Computed values

r²SCAN+rVV10 run on monoclinic tantalum trisulfide (P2_1/m), at 600 K finished: median speed (heat carriers along the worst direction) = 1.5 km/s, median lifetime (heat carriers along the worst direction) = 41 ps
HSE06 run on K2GeF6 (potassium hexafluorogermanate) (P6_3mc) finished: electronic permittivity = 1.95, refractive index = 1.40, birefringence = 0.007, reflectance below the gap = 0.027, electronic polarisability = 7.47 Å³ per formula unit [experimental value: K2GeF6 (P-3m1): refractive index 1.381 (single crystal, at 589 nm, along c)]